DFT results

Formula; Case; Method; Remark; Result
a-In₂O₃; "O atom (bonded to 4 In; 3.92 Å from the defect) at an O vacancy with one H 2.1 Å away (charge -1; as H on metal; the missing O was bonded to 3 In; the metals nearest to the vacant site are In at 1.6 Å, In at 1.8 Å, In at 2.1 Å, In at 3.6 Å and In at 3.8 Å)"; LAK on r²SCAN geometries; "such values missed their lab check; a learned potential made the glass; it may ionize in a larger cell; metals trap two of the electrons, and in HSE06 such forms are almost never as stable as charge +1"; C_Q (e²qQ/h) of ¹⁷O -1.95 MHz
amorphous Ga-Zn-O with Ga:Zn = 2:1; "O atom (bonded to 2 Ga and 1 Zn; 3.41 Å from the defect) at interstitial H (charge -1; as a hydroxyl; nearest metals Zn at 2.3 Å, Ga at 2.5 Å, Ga at 3.1 Å, Zn at 3.4 Å and Ga at 3.4 Å)"; LAK on r²SCAN geometries; "such values missed their lab check; a learned potential made the glass; metals trap two of the electrons"; C_Q (e²qQ/h) of ¹⁷O 4.02 MHz
amorphous InGaZnO4 of low density (5.53 g/cm³); "O atom (bonded to 3 In and 1 Ga; 3.29 Å from the defect) at interstitial H (charge +1; as a hydroxyl; nearest metals In at 2.5 Å, In at 2.6 Å, Ga at 2.9 Å, In at 3.2 Å and In at 3.5 Å)"; HSE06 on r²SCAN geometries; "such values missed their lab check; a learned potential made the glass"; C_Q (e²qQ/h) of ¹⁷O 3.11 MHz
amorphous In-Ga-O with In:Ga = 1:1; O atom (bonded to 3 Ga at 1.85 to 2.05 Å), defect-free, quenched sample 7; DFT-r2SCAN; "such values missed their lab check; a learned potential made the glass"; "C_Q (e²qQ/h) of ¹⁷O 5.18 MHz; η (EFG) 0.69"
amorphous In-Zn-O with In:Zn = 1:3; "O atom (bonded to 4 Zn; 2.95 Å from the defect) at interstitial H (charge -1; as a hydroxyl; nearest metals Zn at 2.5 Å, Zn at 2.6 Å, Zn at 2.7 Å, Zn at 2.7 Å and Zn at 2.8 Å)"; LAK on r²SCAN geometries; "such values missed their lab check; a learned potential made the glass; it may ionize in a larger cell; metals trap two of the electrons, and in HSE06 such forms are almost never as stable as charge +1; includes a lasting rearrangement of the glass; the sign means little, as η is near 1"; C_Q (e²qQ/h) of ¹⁷O -1.23 MHz
amorphous In-Ga-Zn-O (In:Ga:Zn = 1:4:1); "O atom (bonded to 3 Ga; 2.59 Å from the defect) at an O vacancy holding one H (charge -1; as H on metal; the missing O was bonded to 1 In and 3 Ga; nearest metals Ga at 1.8 Å, Ga at 2.0 Å, In at 2.5 Å, Ga at 2.5 Å and Ga at 3.1 Å)"; DFT-r2SCAN; "such values missed their lab check; a learned potential made the glass; metals trap two of the electrons, and in HSE06 such forms are almost never as stable as charge +1"; "C_Q (e²qQ/h) of ¹⁷O 5.20 MHz; η (EFG) 0.20"
amorphous In-Ga-Zn-O (In:Ga:Zn = 2:1:1); "O atom (bonded to 1 In and 3 Zn; 3.33 Å from the defect) at interstitial H (charge +1; as a hydroxyl; nearest metals Zn at 2.5 Å, In at 2.6 Å, Zn at 2.7 Å, Ga at 2.9 Å and Zn at 2.9 Å)"; HSE06 on r²SCAN geometries; "such values missed their lab check; a learned potential made the glass; includes a lasting rearrangement of the glass"; C_Q (e²qQ/h) of ¹⁷O -1.25 MHz
amorphous In-Ga-O with In:Ga = 1:5; "O atom (bonded to 3 Ga; 3.56 Å from the defect) at interstitial H (charge -1; as a hydroxyl; nearest metals Ga at 2.4 Å, Ga at 2.5 Å, Ga at 2.5 Å, Ga at 2.7 Å and Ga at 2.8 Å)"; LAK on r²SCAN geometries; "such values missed their lab check; a learned potential made the glass; metals trap two of the electrons, and in HSE06 such forms are almost never as stable as charge +1; the sign means little, as η is near 1"; C_Q (e²qQ/h) of ¹⁷O 4.47 MHz
amorphous In-Ga-Zn-O (In:Ga:Zn = 1:1:4); "O atom (bonded to 1 In and 3 Zn; 3.38 Å from the defect) at interstitial H (charge +1; as a hydroxyl; nearest metals Zn at 2.4 Å, Zn at 2.4 Å, Zn at 2.4 Å, Zn at 2.6 Å and In at 2.7 Å)"; LAK on r²SCAN geometries; "such values missed their lab check; a learned potential made the glass; includes a lasting rearrangement of the glass; the sign means little, as η is near 1"; C_Q (e²qQ/h) of ¹⁷O 1.55 MHz
amorphous In-Zn-O with In:Zn = 5:1; "O atom (bonded to 3 In; 3.21 Å from the defect) at an O vacancy with one H 4.1 Å away (charge +1; as H on metal; the missing O was bonded to 4 In; the metals nearest to the vacant site are In at 2.2 Å, In at 2.3 Å, In at 2.5 Å, In at 2.7 Å and Zn at 2.9 Å)"; DFT-r2SCAN; "such values missed their lab check; a learned potential made the glass"; "C_Q (e²qQ/h) of ¹⁷O 4.78 MHz; η (EFG) 0.41"
amorphous In-Ga-Zn-O (In:Ga:Zn = 3:1:1); "O atom (bonded to 2 In and 1 Ga; to 3 In and 1 Ga without the defect; 3.23 Å from the defect) at interstitial H (charge -1; as a hydroxyl; nearest metals In at 2.4 Å, In at 2.7 Å, In at 2.7 Å, In at 3.0 Å and Ga at 3.2 Å)"; DFT-r2SCAN; "such values missed their lab check; a learned potential made the glass; the structure isn't a minimum in HSE06; it may ionize in a larger cell; metals trap two of the electrons, and in HSE06 such forms are almost never as stable as charge +1"; "C_Q (e²qQ/h) of ¹⁷O 5.89 MHz; η (EFG) 0.10"
amorphous Ga-Zn-O with Ga:Zn = 1:1; O atom (bonded to 2 Ga and 2 Zn at 1.86 to 2.21 Å), defect-free, quenched sample 3; HSE06 on r²SCAN geometries; "such values missed their lab check; a learned potential made the glass; the sign means little, as η is near 1"; C_Q (e²qQ/h) of ¹⁷O -2.37 MHz
amorphous Ga-Zn-O with Ga:Zn = 1:5; "O atom (bonded to 4 Zn; 3.17 Å from the defect) at an O vacancy (charge +2; the missing O was bonded to 1 Ga and 2 Zn; nearest metals Ga at 1.8 Å, Zn at 2.1 Å, Zn at 2.5 Å, Zn at 3.2 Å and Zn at 3.6 Å)"; DFT-r2SCAN; "such values missed their lab check; a learned potential made the glass"; "C_Q (e²qQ/h) of ¹⁷O -1.58 MHz; η (EFG) 0.31"
amorphous In-Ga-Zn-O (In:Ga:Zn = 2:3:1); O atom (bonded to 1 In and 2 Ga at 1.85 to 2.11 Å), defect-free, quenched sample 5; HSE06 on r²SCAN geometries; "such values missed their lab check; a learned potential made the glass"; C_Q (e²qQ/h) of ¹⁷O -2.82 MHz
amorphous Ga-Zn-O with Ga:Zn = 1:2; "O atom (bonded to 2 Ga and 1 Zn; 3.09 Å from the defect) at an O vacancy with one H 2.8 Å away (charge -1; as H on metal; the missing O was bonded to 3 Ga; the metals nearest to the vacant site are Ga at 1.5 Å, Ga at 1.6 Å, Ga at 2.5 Å, Zn at 3.3 Å and Zn at 3.7 Å)"; DFT-r2SCAN; "such values missed their lab check; a learned potential made the glass; metals trap two of the electrons, and in HSE06 such forms are almost never as stable as charge +1; the sign means little, as η is near 1"; "C_Q (e²qQ/h) of ¹⁷O 4.76 MHz; η (EFG) 0.94"
amorphous In-Zn oxide (In:Zn = 1:1); "O atom (neighbours In at 2.05 Å (which has 4 O), In at 2.06 Å (5 O), In at 2.15 Å (6 O); 3.3 Å from the defect) at an O vacancy (charge +2; the missing O was bonded to 4 In; nearest metals In at 2.3 Å, In at 2.5 Å, In at 2.7 Å, In at 2.8 Å and Zn at 3.1 Å)"; DFT-r2SCAN; "such values missed their lab check; a learned potential made the glass; includes a lasting rearrangement of the glass"; "C_Q (e²qQ/h) of ¹⁷O 6.99 MHz; η (EFG) 0.23"